Computed values

Ni2Ga2Al (P-3m1), biaxial ε_∥ = -1%, (0001) plane by HSE06 hybrid DFT -> density of states within about 0.2 eV of the Fermi level 0.207 states/eV per atom, energy relative to the unstrained cell 2.676 meV/atom, mean in-plane stress, positive in tension -3.251 GPa
NiSe2 (P-3m1), biaxial ε_∥ = +1.2%, (0001) plane by vdW-DF-cx (remark: without LO-TO splitting) -> top optical phonon 259 cm-1
CsNaHgSe2 (I-4m2) by HSE06 hybrid DFT -> lowest optical phonon at the zone centre (negative if imaginary) 36.56 cm⁻¹
MgZrZn (P4/nmm), +3.6% equibiaxial strain in (001), other strain components zero by HSE06 hybrid DFT -> lowest optical phonon at the zone centre (negative if imaginary) 79.72 cm⁻¹
ZnCdHg2SeTe3 (Pmm2) by GGA-PBEsol -> volume 31 Å³/atom
Y2In2Se5S (Cm), uniaxial strain ∥ [001]: -1.5% by rVV10 (remark: without LO-TO splitting) -> top optical phonon 265 cm-1
CuAu2AsTe4 (I-42m) by r2SCAN meta-GGA (remark: doubtful: two programs disagree under PBEsol) -> density 7.386 g/cm³
Zr4PdAu (P4/mmm) by r²SCAN+D3(BJ) -> energy of formation -0.5 eV/atom